Computed values

| Formula | Case | Theory | Remark | Molecular E_ads, negative for exothermic adsorption [eV] |
|---|---|---|---|---|
| amorphous Si3N4 with 4.3 NH2 and 4.3 NH per nm², carrying the product of Mo(PhEt)2 → Mo(PhEt)* + PhEt | H2 adsorbed, 1.16 nm² cell | rev-vdW-DF2//r2SCAN+rVV10 | not checked against measurements; one patch of a glass that a learned potential made; the precursor's own reaction is doubtful; the slab has a lower form | -0.12 |
| W(110) (clean surface) | pentanenitrile adsorbed, 1.13 nm² cell | rev-vdW-DF2//r2SCAN+rVV10 | this method missed its lab check on desorption | -3.66 |
| amorphous SiO2 with 4.1 OH per nm² | tetrakis(dimethylamido)titanium adsorbed on a full inhibitor layer of bis(dimethylamino)dimethylsilane (bound by SiMe2(NMe2)2 + H* → SiC4H12N* + C2H7N; 2.1 per nm²), less one molecule per cell,, 1.45 nm² cell | r2SCAN+rVV10 | not checked against measurements; one patch of a glass that a learned potential made; the reference layer relaxed to a lower form; the slab has a lower form | -0.76 |
| Mo(110) (clean surface) | tricarbonyl(cycloheptatriene)molybdenum adsorbed on a full inhibitor layer of aniline (bound by aniline → C6H6N* + ½ H2; 2.6 per nm²), 1.54 nm² cell | optB88-vdW//r2SCAN+rVV10 | not checked against measurements; its electronic state is in doubt | -0.82 |